Task: estimate the TASK result for Si on C's site near the interface of nitrided SiO2 on the polar faces of 4H-SiC (5.8 Å into the 4H-SiC from interface 2, the C face, (000-1), of 4H-SiC against nitrided SiO2, at a site bonded to 4 Si) (remark: one site in one model; one charge is only metastable; the same calculation in HSE06 missed its lab check).
Answer: transition level above valence band of 4H-SiC (+2/+1) -0.39 eV